First-principles data

When (001)-oriented polar orthorhombic Hf0.5Zr0.5O2 (space group Pca2_1) between short-circuited (111)-oriented aluminum electrodes (t_FE = 8 cation layers, ordered cations, fcc-Al strained to the FE lattice, abrupt monodomain model, P vs. cubic fluorite, layer 1 at the interface P points away from) is calculated with r²SCAN+rVV10 (remark: not checked against measurements; the electrode is strained by up to 6.9%), the density of states at the Fermi level in cation plane 1 is 0.087 per eV per cation, the density of states at the Fermi level in cation plane 2 is 0.0041 per eV per cation, the density of states at the Fermi level in cation plane 3 is 0.00034 per eV per cation, the density of states at the Fermi level in cation plane 4 is 3.6e-05 per eV per cation, the density of states at the Fermi level in cation plane 5 is 7.5e-05 per eV per cation and the density of states at the Fermi level in cation plane 6 is 0.0010 per eV per cation.
When substitutional Bi solute on the Au site at a coherent (111) twin boundary in Au [Fm-3m] (with respect to the same site in the bulk) is calculated with r²SCAN (VASP) (remark: not checked against measurements), the site energy (0.0 Å from the fault's middle, in hexagonal stacking) is -0.070 eV, the site energy (2.4 Å from the fault's middle, in cubic stacking) is -0.043 eV and the site energy (4.8 Å from the fault's middle, in cubic stacking) is -0.002 eV.
We ran r2SCAN on Ag_Al in InAl3P4 [P-43m] (ordered phase of the alloy) (remark: the spin is unsure) and found that its unpaired electrons (charge +1) is 1, its unpaired electrons (charge -1) is 1, its unpaired electrons (charge -2) is 0.0 and its local moment on the Ag atom (charge +1, in its PAW sphere) is 0.10 μB.
We ran ωB97M-V//r²SCAN+rVV10 on the reaction HfCp(OMe)3 → Hf(C5H5)(OMe)2* + OMe* (HfCp(OMe)3 = (cyclopentadienyl)trimethoxohafnium) on amorphous TiO2 with 4.1 OH/nm² (1.46 nm² periodic slab model) (remark: r2SCAN+rVV10 missed its lab check on barriers; one patch of a glass that a learned potential made; the saddle may be that of another motion) and found that its activation barrier (from the adsorbed state) is 0.71 eV and its transition-state energy (relative to the separated reactants) is -1.69 eV.
When Hf0.5Zr0.5O2 with the monoclinic P21/c structure, Ga acceptors on 6.25% of the cation sublattice, O-site vacancies (1.56%) providing charge compensation (in-plane lattice fixed to the polar phase's (111) plane at +2% biaxial strain, most stable orientation of this phase, one Hf15Zr15Ga2O63 special quasirandom structure) is calculated with r²SCAN+rVV10 (remark: not checked against measurements), the mean static permittivity (at fixed strain) is 22.4, the static permittivity normal to the film (at fixed strain, with its long axis at about 55° to the film's normal, its twofold axis at about 55° to the film's normal and the normal within its obtuse angle) is 23.4, the mean optical permittivity is 4.82, the lowest principal static permittivity (at fixed strain) is 19.8, the middle principal static permittivity (at fixed strain) is 21.2 and the highest principal static permittivity (at fixed strain) is 26.2.
When the band of the symmetric N-H stretch of weakly hydrogen-bonded NH2 bonded to Al and Mo (one mode per cell) at the reacting site after the step N-H* + MoO2Cl2 → N-MoO2Cl* + HCl on (NH2 + H)/AlN(10-10) at full coverage (one NH2 atop each surface Al, one H atop each surface N) (slab model with a cell area of 0.9 nm²) is calculated with PBEsol (remark: not checked against measurements; the product may have lower forms; rough, from few k-points), the infrared intensity (per cell, summed over both in-plane directions) is 250 km/mol.
When the elementary step AlClI2* + * → AlClI* + I* on Al3Ti(110) with Al termination is calculated with RPBE//rev-vdW-DF2 (remark: this method puts whole depositions too far uphill), the reaction energy (each species adsorbed separately) is -0.08 eV.
When an In atom (bonded to 5 O at 2.04 to 2.41 Å) in InGaZnO4 (amorphous, quench rate = 270 K/ps) (quenched, defect-free, sample ID 6) is calculated with LAK on r²SCAN geometries (remark: such values missed their lab check, which had only other elements; a learned potential made the glass), the quadrupole coupling C_Q of ¹¹⁵In is 235 MHz.
When the reaction MoO2(acac)2 → MoO(acac)2* + O* (MoO2(acac)2 = bis(acetylacetonato)dioxomolybdenum) at a full inhibitor layer of butanethiol (bound by BuSH → C4H9S* + ½ H2; 5.9 per nm²), less one molecule per cell, on bare Mo(110) (1.54 nm² cell, gas at 10 Pa) is calculated with transition-state theory on rev-vdW-DF2//r²SCAN+rVV10 (remark: not checked against measurements; from a constrained structure, not a true saddle; the inhibitors move aside, over an unknown barrier; the top may be a constrained point on the way into the layer; with estimated vibrations), the log10 of the rate constant of the reaction from the adsorbed state in s⁻¹ (250 °C) is -13.9.
We ran DD-r²SCAN on Si_i in beta-Si3N4 [P6_3/m] (M_tot = 0 μ_B at q = 0, M_tot = 1 μ_B at q = -1) (remark: the spin is unsure; a lower electronic state was found; such values missed their lab check) and found that its relaxation energy (charge 0, from the geometry of charge -1) is 1.31 eV and its relaxation energy (charge -1, from the geometry of charge 0) is 1.60 eV.
We ran PBE0-D3(BJ)//ωB97X-D3(BJ) on the gas-phase dissociative electron attachment e⁻ + RhFCl2 → RhCl2 + F⁻ (remark: not checked against measurements) and found that its thermochemical threshold energy at 0 K is -0.37 eV.
We ran harmonic transition-state theory on RPBE//rev-vdW-DF2 on WO2I* → WO2* + I* on the Si-terminated tetragonal WSi2(112) surface and found that its log10 of the forward rate constant in s⁻¹ (200 °C) is 10.8, its log10 of the forward rate constant in s⁻¹ (300 °C) is 11.0 and its log10 of the forward rate constant in s⁻¹ (400 °C) is 11.2.